DFT results

As2BGa2Sb (space group P3m1), (11-20) surface plane, 5.8 Å thick by r²SCAN+D3(BJ)-ATM => ionization potential 5.13 eV
AgAuMg6 (space group P4/mmm) by LDA => density of states N(E) averaged over approximately E_F ± 0.4 eV 0.343 states/eV per atom
ordered Ga0.5Al0.5N (space group P3m1), (11-20) surface plane, 9.4 Å thick by LDA => EA 3.81 eV
ordered TiTa0.5Nb0.5Ru2 (space group P4/mmm), Hf on the Ta site, on 1 of 4 sublattice sites by PBEsol => length of lattice vector a 4.384 angstrom, cell parameter along the c axis 6.199 angstrom, average distance from the dopant site to its 8 nearest neighbors 2.708 angstrom, change in average atomic volume 0.443 %
AlGa2Sb3 (space group Imm2), (100) surface plane, 4.3 Å thick by TPSS (remark: doubtful: it includes the strain energy of another functional's geometry) => E_surf 0.40 J/m2
ordered Cd0.8Hg0.2Te (space group Imm2), (100) surface plane, 6.9 Å thick by r²SCAN (remark: doubtful: it includes the strain energy of another functional's geometry) => E_surf 0.27 J/m2
AlNZr2 MAX phase, (10-10) surface plane, 14.0 Å thick by PBEsol => work function Φ 3.84 eV
MnP-type NiSi (space group Pnma), (001) surface plane, 8.3 Å thick by PBEsol => work function Φ 4.51 eV; vs experimental value: NiSi (Pnma): work function = 4.82 eV
F6ZnZr (space group Fm-3m), neutral Zr vacancy, 32-atom supercell by HSE06 => calculated largest energy gap near the Fermi level 6.196 eV, calculated energy separation between the highest filled and lowest empty states 0.000 eV, net spin magnetization integrated over the cell 4 μB, highest spin magnetic moment among all atomic sites 0.432 μB
CsCl-type MoTa by PET-MAD-S 1.6 (machine-learned potential) => mean atomic volume 16.8 Å³ per atom
Mo3CrN4 (space group P-3m1), (10-10) surface, 12.3 Å film by r²SCAN (remark: doubtful) => calculated electronic band gap 0.00 eV
ordered W0.5Mo0.5N (space group P63/mmc), neutral W vacancy, (0001) biaxial strain ε = +0.75% (indexed on the ordered crystal's axes), 32 atoms per cell, elemental reference states by SevenNet-0 (machine-learned potential) => ΔE_f 0.66 eV
O2V, (100)-oriented film, thickness: approx. 11 Å by WC => work function Φ 5.73 eV
B1 CdO, (001) surface plane, 9.4 Å thick by RPBE => E_surf 0.54 J/m2; vs experimental value: CdO (Fm-3m): mean surface energy = 0.5 J/m² (rough surface enthalpy from heat of dissolution of powder, heat of solution calorimetry)
NaC (space group I41/acd), (110) surface, 4.7 Å film by AM05 => ionization potential 4.34 eV
CoFeMnPt (space group P4mm), (110) surface plane, 8.0 Å thick by optB86b-vdW => total magnetic moment per atom 2.13 Bohr magnetons per atom